Computed values

GeSi5N8 in Pm, -2.4% biaxial strain in the (010) plane, other dimensions held by DFT-LDA → mean in-plane stress σ$_{∥}$ (positive = tensile) -15.34 GPa
rhombohedral rubidium germanium iodide, under biaxial strain of +1.5% in the (10$\bar{1}$0) plane by vdW-DF-cx → mean in-plane stress σ$_{∥}$ (positive = tensile) 0.394 GPa
Ge$_{2}$SiN$_{4}$ in Pm, #6, under biaxial strain of +3% in the (001) plane by DFT (PBEsol) → mean in-plane stress σ$_{∥}$ (positive = tensile) 10.51 GPa
In$_{6}$Sn in C2/m, #12, under biaxial strain of +0.75% in the (001) plane by DFT (PBEsol) → mean in-plane stress σ$_{∥}$ (positive = tensile) 0.623 GPa
Ca$_{3}$In$_{2}$As$_{4}$ in Pnnm, #58, under biaxial strain of +1.5% in the (010) plane by DFT (PBEsol) → mean in-plane stress σ$_{∥}$ (positive = tensile) 1.448 GPa
In$_{2}$GaAlO$_{6}$ in R3, #146, +3% biaxial strain in (11$\bar{2}$0), no Poisson relaxation by DFT (PBEsol) → mean in-plane stress σ$_{∥}$ (positive = tensile) 11.23 GPa
Ag$_{3}$Cu$_{5}$O$_{4}$ in Cm, #8, +3% biaxial strain in (001), no Poisson relaxation by DFT (PBEsol) → mean in-plane stress σ$_{∥}$ (positive = tensile) 5.448 GPa
Au$_{4}$Zn in R$\bar{3}$m, #166, under biaxial strain of -1.2% in the (0001) plane by DFT (PBE) → mean in-plane stress σ$_{∥}$ (positive = tensile) -2.368 GPa
SiO2 in P6222, +1% biaxial strain in the (0001) plane, other dimensions held by DFT (PBEsol) → mean in-plane stress σ$_{∥}$ (positive = tensile) 2.772 GPa
ordered W$_{0.5}$Mo$_{0.5}$O$_{3}$ in P4cc, #103, under biaxial strain of -2.4% in the (001) plane by DFT (PBEsol) → mean in-plane stress σ$_{∥}$ (positive = tensile) -4.457 GPa
Rh2O3(III)-type indium oxide, under biaxial strain of -3% in the (001) plane by DFT (PBE) → mean in-plane stress σ$_{∥}$ (positive = tensile) -6.687 GPa
La$_{2}$LuAlO$_{6}$ in R$\bar{3}$, #148, under biaxial strain of -2.25% in the (0001) plane by DFT (PBE) → mean in-plane stress σ$_{∥}$ (positive = tensile) -7.291 GPa
monoclinic hafnium oxide, under biaxial strain of -1.5% in the (010) plane by DFT (PBE) → mean in-plane stress σ$_{∥}$ (positive = tensile) -4.029 GPa
Heusler TiFe$_{2}$Sn, +1% biaxial strain in (001), no Poisson relaxation by DFT (PBEsol) → mean in-plane stress σ$_{∥}$ (positive = tensile) 4.662 GPa
ordered GaAs$_{0.25}$Sb$_{0.75}$ in R3m, #160, under biaxial strain of +3% in the (0001) plane by PBE+D3(BJ) → mean in-plane stress σ$_{∥}$ (positive = tensile) 3.185 GPa
Zn$_{3}$TlPAs$_{2}$ in P$\bar{6}$m2, #187, under biaxial strain of +1% in the (0001) plane by DFT (PBEsol) (remark: doubtful) → mean in-plane stress σ$_{∥}$ (positive = tensile) 0.884 GPa
NiCuAl$_{2}$ in P4/mmm, #123, under biaxial strain of +1.2% in the (001) plane by DFT (PBEsol) (remark: doubtful) → mean in-plane stress σ$_{∥}$ (positive = tensile) 1.735 GPa
ordered Ge$_{1.5}$Si$_{1.5}$N$_{4}$ in P$\bar{6}$, #174, under biaxial strain of +1.5% in the (0001) plane by DFT (PBEsol) → mean in-plane stress σ$_{∥}$ (positive = tensile) 6.827 GPa
beta-lutetium pyrosilicate, under biaxial strain of +2% in the (001) plane by DFT (PBE) → mean in-plane stress σ$_{∥}$ (positive = tensile) 4.251 GPa
BaAlSiH in P3m1, #156, -2.4% biaxial strain in (0001), no Poisson relaxation by DFT (PBE) → mean in-plane stress σ$_{∥}$ (positive = tensile) -4.228 GPa
ordered W$_{0.75}$Mo$_{0.25}$O$_{3}$ in P4/mmm, #123, +2% biaxial strain in (110), no Poisson relaxation by DFT-LDA → mean in-plane stress σ$_{∥}$ (positive = tensile) 10.67 GPa
ordered MoSe$_{0.25}$Te$_{1.75}$ in Pm, #6, +3% biaxial strain in (001), no Poisson relaxation by rev-vdW-DF2 → mean in-plane stress σ$_{∥}$ (positive = tensile) 4.316 GPa
CaCu$_{3}$Zn$_{2}$ in Cmmm, #65, under biaxial strain of -1% in the (010) plane by DFT (PBE) (remark: doubtful) → mean in-plane stress σ$_{∥}$ (positive = tensile) -1.359 GPa
Cs$_{2}$AgSbI$_{6}$ (cesium silver antimony iodide) in P4/mmm, #123, under biaxial strain of +3.6% in the (100) plane by LAK → mean in-plane stress σ$_{∥}$ (positive = tensile) 0.917 GPa
NbWO4 in Cmmm, +1.6% biaxial strain in the (001) plane, other dimensions held by DFT (PBE) → mean in-plane stress σ$_{∥}$ (positive = tensile) 9.405 GPa
CoNi$_{3}$Si$_{8}$ in Pm$\bar{3}$m, #221, +1.5% biaxial strain in (001), no Poisson relaxation by DFT (PBEsol) → mean in-plane stress σ$_{∥}$ (positive = tensile) 5.223 GPa
BaSnGe$_{3}$O$_{9}$ in P$\bar{6}$c2, #188, +3.6% biaxial strain in (10$\bar{1}$0), no Poisson relaxation by DFT (PBEsol) → mean in-plane stress σ$_{∥}$ (positive = tensile) 7.260 GPa
BaCaTi$_{2}$O$_{6}$ in P4/mmm, #123, under biaxial strain of +1.5% in the (001) plane by DFT (PBEsol) → mean in-plane stress σ$_{∥}$ (positive = tensile) 5.306 GPa
Zr6GaSn in P-6m2, -3% biaxial strain in the (0001) plane, other dimensions held by DFT (PBE) → mean in-plane stress σ$_{∥}$ (positive = tensile) -8.492 GPa
SnPbSeTe in P21/m, -2.4% biaxial strain in the (100) plane by DFT-LDA → mean in-plane stress σ$_{∥}$ (positive = tensile) -2.771 GPa
PtPd$_{2}$Cd in C2/m, #12, under biaxial strain of +0.75% in the (100) plane by PET-MAD-S 1.6 (machine-learned potential) → mean in-plane stress σ$_{∥}$ (positive = tensile) 1.554 GPa
SnSi$_{2}$Ge$_{3}$ in I$\bar{4}$m2, #119, under biaxial strain of +3% in the (001) plane by DFT (PBE) → mean in-plane stress σ$_{∥}$ (positive = tensile) 3.035 GPa